Simulation summary

Task: estimate the r2SCAN+rVV10 result for Ca2Ni3O8 (C2/m, #12).
Answer: bulk modulus B0 151 GPa

Q: What does r2SCAN give for Ta3V7Si6 (P-62m, #189)?
A: The atomic volume is 14 Å³/atom.

Task: estimate the r2SCAN result for Li2S2O7 (Pnma, #62).
Answer: shear modulus μ 22 GPa and elastic modulus (E) 55 GPa

Task: estimate the r2SCAN result for Co3Ga (P63/mmc).
Answer: calculated energy gap 0.0 eV